{"compound": "heterobilayer of ZrSSe over SnS2, stacked AbC CaB, with atomic planes S, Zr, Se from the bottom up in the upper layer", "system": "sites lettered from the bottom, anions in capitals, strained to a common lattice", "method": "optB86b-vdW", "remark": "not checked against measurements; sensitive to the choice of valence shells", "E_rel (reference: AbC AbC stacking) [meV per unit cell]": 80.91, "interlayer distance between facing atomic planes [angstrom]": 3.545}
{"compound": "MoOCl3/SiH4 thermal ALD process for Mo on Mo(110)", "system": "doses: 10 Pa for 2 s then 100 Pa for 10 s, with 5 s purges", "method": "a mean-field microkinetic model on optB88-vdW//rev-vdW-DF2 (worse than guessing on published processes)", "remark": "this model missed its lab check; some by-products' volatility is assumed; saturation is unsure, as dense layers rebuild the surface; self-limited growth, with solid Si favoured; not yet steady; the outcome rests on a by-product's vapour pressure, which is very unsure", "net Mo loading per cycle at T = 100 °C [atoms/nm²]": 1.0}